Computed values

| Compound | Symmetry | Case | Functional | Remark | Result |
|---|---|---|---|---|---|
| beta-Si3N4 | - | Mg-for-Si substitution, charge 0, spin 1, about Cs symmetry, nucleus: N with 2 Si at 1.73 Å and 1 Mg at 2.02 Å, 3.09 Å from the atom with the most spin | DD-PBE0 on HSE06 geometries | - | isotropic ¹⁴N hfcc 10.3 MHz; nitrogen-14 anisotropic hyperfine parameter (A∥ − a)/2 17.0 MHz; ¹⁴N NQCC 4.55 MHz; net spin within the atom's Voronoi cell 0.715 electrons |
| 2H-AlN | - | C interstitial defect, charge +3, spin 1/2, about C3v symmetry, nucleus: N with 4 Al at 1.83 to 1.91 Å, 3.41 Å from the atom with the most spin, mean of 3 alike | r²SCAN on HSE06 geometries | this charge is never the stable one; a lower, rearranged state exists; in a test radical the isotropic part was over 25% off the all-electron value | isotropic ¹⁴N hfcc 2.25 MHz; nitrogen-14 anisotropic hyperfine parameter (A∥ − a)/2 0.40 MHz |
| wurtzite GaN | P6_3mc | Ga vacancy defect, charge -1, spin 1, about Cs symmetry, nucleus: N with 3 Ga at 1.86 to 1.87 Å, 3.48 Å from the atom with the most spin, mean of 2 alike | PBEsol on HSE06 geometries | - | isotropic ¹⁴N hfcc 4.83 MHz; nitrogen-14 anisotropic hyperfine parameter (A∥ − a)/2 3.52 MHz; ¹⁴N NQCC -1.22 MHz; net spin within the atom's Voronoi cell 0.162 electrons |
| Si2N2O | Cmc2_1 | N-on-O antisite, charge +1, spin 1, about Cs symmetry, nucleus: N with 3 Si at 1.70 to 1.74 Å, 2.71 Å from the atom with the most spin, mean of 2 alike | DD-PBE0 on HSE06 geometries | HSE06, which gave the structure, may spread the hole too far | isotropic ¹⁴N hfcc 3.48 MHz; nitrogen-14 anisotropic hyperfine parameter (A∥ − a)/2 1.99 MHz; ¹⁴N NQCC -1.89 MHz; net spin within the atom's Voronoi cell 0.068 electrons |